Calculated properties

## silicon-rich hydrogenated amorphous silicon nitride (SiN:H) with 13% H (modelled as Si52N56H16), reaction Si-N + HBr → Si-Br + H-N of one molecule with one Si-N bond, at one 1.82 Å bond picked as typical, with the attacked Si bonded to 3 N and 1 Si, and the leaving N to 3 Si at angles of 104° and 113° to the bond, in the product
r2SCAN+rVV10 results
remark: the glass is a bond-switching model; the molecule falls apart with no barrier; the attacked bond doesn't fully break
Si···N separation of the attacked centre and the leaving atom: 2.02 Å
distance from the molecule-derived Br to the attacked Si site: 2.47 Å
d(Br_molecule–H_transferred): 2.45 Å
distance between the leaving N and the transferred H: 1.04 Å

## amorphous phase of Si2N2O, reaction Si-N + CH3OH → Si-OCH3 + H-N of one molecule with one Si-N bond, at one 1.73 Å bond picked for a low transition state, with the attacked Si bonded to 1 O and 3 N, and the leaving N to 3 Si at angles of 93° and 156° to the bond, in the product
r2SCAN+rVV10 results
remark: a learned potential made the glass; the attacked bond doesn't fully break
Si···N separation of the attacked centre and the leaving atom: 2.06 Å
distance from the molecule-derived O to the attacked Si site: 1.65 Å
d(O_molecule–H_transferred): 3.43 Å
distance between the leaving N and the transferred H: 1.03 Å